{"compound": "intermetallic Y6AgAu5", "space_group": "Cmmm", "method": "r2SCAN", "enthalpy of formation [eV per atom]": -0.8}
{"compound": "Ba2InSe4 (barium indium selenide)", "space_group": "P-1", "method": "r²SCAN+rVV10", "enthalpy of formation [eV per atom]": -1.7}
{"compound": "C2HCuN4O2", "space_group": "P212121", "method": "r²SCAN+rVV10", "enthalpy of formation [eV per atom]": 0.0}
{"compound": "C14H18ClNO3", "space_group": "P-1", "method": "r²SCAN+rVV10", "enthalpy of formation [eV per atom]": -0.2}
{"compound": "Rb2NaCrI6", "space_group": "C2/m", "method": "r²SCAN+U+rVV10", "enthalpy of formation [eV per atom]": -1.2}
{"compound": "intermetallic Pt2FeGa", "space_group": "P4/mmm", "method": "r2SCAN", "enthalpy of formation [eV per atom]": -0.5}
{"compound": "intermetallic YAgGa2", "space_group": "Pnma", "method": "r2SCAN", "enthalpy of formation [eV per atom]": -0.6}
{"compound": "intermetallic Ni5Pt7", "space_group": "Pmmm", "method": "r2SCAN", "enthalpy of formation [eV per atom]": -0.1}
{"compound": "ErK3Sb2O6", "space_group": "P-3m1", "method": "r2SCAN", "enthalpy of formation [eV per atom]": -2.2}
{"compound": "LaCo4Ge6 (lanthanum cobalt germanide)", "space_group": "I-42m", "method": "r2SCAN", "enthalpy of formation [eV per atom]": -0.3}
{"compound": "Na2Li2NpO4 (sodium lithium neptunium oxide)", "space_group": "C2/m", "method": "r²SCAN+U", "enthalpy of formation [eV per atom]": -2.4}
{"compound": "Rb2SrYbAs2", "space_group": "P-4m2", "method": "r²SCAN+rVV10", "enthalpy of formation [eV per atom]": -1.0}
{"compound": "NpOCl", "space_group": "R-3m", "method": "r²SCAN+rVV10", "enthalpy of formation [eV per atom]": -3.1}
{"compound": "Rb2Mo2O7 (rubidium molybdenum oxide)", "space_group": "Ama2", "method": "r2SCAN", "enthalpy of formation [eV per atom]": -2.2}
{"compound": "KThP3O10", "space_group": "P212121", "method": "r2SCAN", "enthalpy of formation [eV per atom]": -2.8}
{"compound": "MnLuPO", "space_group": "Pmc21", "method": "r2SCAN", "enthalpy of formation [eV per atom]": -1.8}